Computed values

Crystal; Case; Theory; Remark; Result
H interstitial in low-density amorphous InGaZnO₄ (4.75 g/cm³); model 5 (168 atoms/cell); DD-PBE0 + transition-state theory with r2SCAN prefactors; "a learned potential made the glass; the activation energy is too high, to judge by measurements"; log10 of the diffusivity's Arrhenius prefactor in cm²/s (charge +1, 100 to 400 °C) -0.8
an O vacancy in amorphous In-Ga-Zn oxide (In:Ga:Zn = 1:3:6); 154-atom sample no. 6; HISS + transition-state theory with r2SCAN prefactors; "a learned potential made the glass; not checked against measurements; corrected for the glass's own relaxation"; log10 of the diffusivity's Arrhenius prefactor in cm²/s (charge +2, 100 to 400 °C) -3.9
an O vacancy in amorphous In-Ga-Zn oxide (In:Ga:Zn = 4:2:3); 168-atom sample no. 1; HISS + transition-state theory with r2SCAN prefactors; "a learned potential made the glass; not checked against measurements"; log10 of the diffusivity's Arrhenius prefactor in cm²/s (charge +2, 100 to 400 °C) 0.0